Simulation summary

## Hg2SSe in No. 8
PET-OMAD-S (machine-learned potential) results
remark: without LO-TO splitting
highest phonon wavenumber at q = 0 (without LO–TO splitting): 259 cm-1

## SrCaHfPbO6 in No. 216
SevenNet-l3i5 (machine-learned potential) results
remark: without LO-TO splitting
highest phonon wavenumber at q = 0 (without LO–TO splitting): 816 cm-1